Simulation summary

| compound | system | theory | remark | result |
|---|---|---|---|---|
| amorphous In-Ga-Zn oxide (In:Ga:Zn = 3:1:2) | O atom (neighbours Zn at 1.86 Å (which has 3 O), In at 2.17 Å (5 O), In at 2.21 Å (5 O), Zn at 2.35 Å (5 O)), defect-free, quenched sample 3, 1 eV broadening, energy scale calibrated to ZnO's measured peak | LAK with a full core hole on r²SCAN geometries | not checked against measurements; a learned potential made the glass | peak cross-section of the O K-edge absorption (1st of 3 peaks) 1.10 Mb; peak cross-section of the O K-edge absorption (2nd of 3 peaks) 0.64 Mb; peak cross-section of the O K-edge absorption (3rd of 3 peaks) 0.67 Mb |
| Ru(EtCp)(dmpd) adsorbed on Ru(0001) precovered with 5.0 H per nm² | 1.59 nm² cell, dmpd: 2,4-dimethylpentadienyl | rev-vdW-DF2 | the search may have missed a lower arrangement of the layer | shortest bond from adsorbate C to surface Ru 2.33 Å; shortest bond from adsorbate H to surface Ru 1.94 Å; longest Ru-C bond length within the adsorbate 2.29 Å; longest C-C bond length within the adsorbate 1.53 Å; C-H bond length within the adsorbate 1.15 Å |
| gas-phase reaction ZnMe(NHMe) → ZnHMe + HN=CH2 | - | transition-state theory on r²SCAN-D4//PBE0-D3(BJ) | not checked against measurements | log10 of the high-pressure rate constant in s⁻¹ (200 °C) -5.6; log10 of the high-pressure rate constant in s⁻¹ (300 °C) -2.4; log10 of the high-pressure rate constant in s⁻¹ (400 °C) -0.1 |
| an antiparallel bilayer of MoSe2 on WSe2 in AbA BaB stacking | sites lettered from the bottom, anions in capitals, strained to a common lattice, doped by two symmetric gates, carriers at 300 K, atoms held fixed | rev-vdW-DF2 | not checked against measurements; rough if the carriers fill a light pocket | Fermi level minus the valence band maximum with 3×10¹³ holes per cm² -41 meV; Fermi level minus the valence band maximum with 1×10¹³ holes per cm² 6 meV; Fermi level minus the valence band maximum with 0.3×10¹³ holes per cm² 43 meV; Fermi level minus the conduction band minimum with 0.3×10¹³ electrons per cm² -70 meV; Fermi level minus the conduction band minimum with 1×10¹³ electrons per cm² -37 meV; Fermi level minus the conduction band minimum with 3×10¹³ electrons per cm² -2 meV |